DFT results

Within DFT-r2SCAN, W<sub>2</sub>Mo intermetallic in Fmmm, no. 69 is found to have a W 5d projected DOS at the Fermi level (states/eV per W atom) of 0.33 and a Mo 4d projected DOS at the Fermi level (states/eV per Mo atom) of 0.42.
HfCu<sub>2</sub>Zn<sub>3</sub> intermetallic in P6<sub>3</sub>/mmc, no. 194 was studied in DFT-r2SCAN, where its Hf 5d projected DOS at the Fermi level (states/eV per Hf atom) equals 1.09, its Cu 3d projected DOS at the Fermi level (states/eV per Cu atom) equals 0.080 and its Zn 3d projected DOS at the Fermi level (states/eV per Zn atom) equals 0.010.
Within DFT-r2SCAN, Y2Co3Ru in P63/mmc is found to have an Y 4d projected DOS at the Fermi level (states/eV per Y atom) of 0.32, a Co 3d projected DOS at the Fermi level (states/eV per Co atom) of 0.60 and a Ru 4d projected DOS at the Fermi level (states/eV per Ru atom) of 0.65.
Within DFT-r2SCAN, CeNi4PdH7 in F-43m is found to have a Ce 5d projected DOS at the Fermi level (states/eV per Ce atom) of 0.069, a Ce 4f projected DOS at the Fermi level (states/eV per Ce atom) of 2.16, a Ni 3d projected DOS at the Fermi level (states/eV per Ni atom) of 0.099, a Pd 4d projected DOS at the Fermi level (states/eV per Pd atom) of 0.071 and a H 1s projected DOS at the Fermi level (states/eV per H atom) of 0.013.
Within DFT-r2SCAN, MoCr<sub>2</sub>Ni<sub>9</sub> intermetallic in P4/mmm, no. 123 is found to have a Mo 4d projected DOS at the Fermi level (states/eV per Mo atom) of 1.29, a Cr 3d projected DOS at the Fermi level (states/eV per Cr atom) of 1.23 and a Ni 3d projected DOS at the Fermi level (states/eV per Ni atom) of 0.65.
Within DFT-r2SCAN, BaNiSn<sub>2</sub> intermetallic in R-3m, no. 166 is found to have a Ba 5d projected DOS at the Fermi level (states/eV per Ba atom) of 0.51, a Ni 3d projected DOS at the Fermi level (states/eV per Ni atom) of 0.37, a Sn 5s projected DOS at the Fermi level (states/eV per Sn atom) of 0.015 and a Sn 5p projected DOS at the Fermi level (states/eV per Sn atom) of 0.31.
Within DFT-r2SCAN, the yttrium indium silicide Y<sub>2</sub>InSi in P2<sub>1</sub>/m, no. 11 is found to have an Y 4d projected DOS at the Fermi level (states/eV per Y atom) of 0.97, an In 5s projected DOS at the Fermi level (states/eV per In atom) of 0.010, an In 5p projected DOS at the Fermi level (states/eV per In atom) of 0.32 and a Si 3p projected DOS at the Fermi level (states/eV per Si atom) of 0.16.
Pt<sub>6</sub>ZnAl intermetallic in P4/mmm, no. 123 was studied in DFT-r2SCAN, where its Pt 5d projected DOS at the Fermi level (states/eV per Pt atom) equals 0.81, its Zn 3d projected DOS at the Fermi level (states/eV per Zn atom) equals 0.013 and its Al 3p projected DOS at the Fermi level (states/eV per Al atom) equals 0.10.
the copper magnesium aluminum telluride Cu<sub>2</sub>MgAlTe<sub>4</sub> in I-42m, no. 121 was studied in r²SCAN+rVV10, where its Cu 3d projected DOS at the Fermi level (states/eV per Cu atom) equals 0.73, its Al 3p projected DOS at the Fermi level (states/eV per Al atom) equals 0.056, its Te 5s projected DOS at the Fermi level (states/eV per Te atom) equals 0.009 and its Te 5p projected DOS at the Fermi level (states/eV per Te atom) equals 0.81.
Mn<sub>3</sub>Pd<sub>4</sub>Ga intermetallic in I4/mmm, no. 139 was studied in DFT-r2SCAN, where its Mn 3d projected DOS at the Fermi level (states/eV per Mn atom) equals 0.24, its Pd 4d projected DOS at the Fermi level (states/eV per Pd atom) equals 0.12, its Ga 4s projected DOS at the Fermi level (states/eV per Ga atom) equals 0.066 and its Ga 4p projected DOS at the Fermi level (states/eV per Ga atom) equals 0.43.
Within r²SCAN+rVV10, CaRhBi<sub>2</sub> intermetallic in P4/nmm, no. 129 is found to have a Ca 3d projected DOS at the Fermi level (states/eV per Ca atom) of 0.30, a Rh 4d projected DOS at the Fermi level (states/eV per Rh atom) of 0.66, a Bi 6s projected DOS at the Fermi level (states/eV per Bi atom) of 0.025 and a Bi 6p projected DOS at the Fermi level (states/eV per Bi atom) of 0.46.
TiV<sub>3</sub>Al<sub>2</sub> intermetallic in P4/nmm, no. 129 was studied in DFT-r2SCAN, where its Ti 3d projected DOS at the Fermi level (states/eV per Ti atom) equals 0.48, its V 3d projected DOS at the Fermi level (states/eV per V atom) equals 0.71 and its Al 3p projected DOS at the Fermi level (states/eV per Al atom) equals 0.13.
Sc<sub>3</sub>ZrCu<sub>8</sub> intermetallic in P3m1, no. 156 was studied in DFT-r2SCAN, where its Sc 3d projected DOS at the Fermi level (states/eV per Sc atom) equals 1.08, its Zr 4d projected DOS at the Fermi level (states/eV per Zr atom) equals 1.74 and its Cu 3d projected DOS at the Fermi level (states/eV per Cu atom) equals 0.13.
LaSc2Pd2 in I4/mmm was studied in DFT-r2SCAN, where its La 5d projected DOS at the Fermi level (states/eV per La atom) equals 2.25, its La 4f projected DOS at the Fermi level (states/eV per La atom) equals 0.14, its Sc 3d projected DOS at the Fermi level (states/eV per Sc atom) equals 1.36 and its Pd 4d projected DOS at the Fermi level (states/eV per Pd atom) equals 0.20.
Within DFT-r2SCAN, LaCu2 in I41/amd is found to have a La 5d projected DOS at the Fermi level (states/eV per La atom) of 0.99, a La 4f projected DOS at the Fermi level (states/eV per La atom) of 0.11 and a Cu 3d projected DOS at the Fermi level (states/eV per Cu atom) of 0.075.
Within DFT-r2SCAN, YZn6Ga6 in Immm is found to have an Y 4d projected DOS at the Fermi level (states/eV per Y atom) of 0.41, a Zn 3d projected DOS at the Fermi level (states/eV per Zn atom) of 0.011, a Ga 4s projected DOS at the Fermi level (states/eV per Ga atom) of 0.10 and a Ga 4p projected DOS at the Fermi level (states/eV per Ga atom) of 0.23.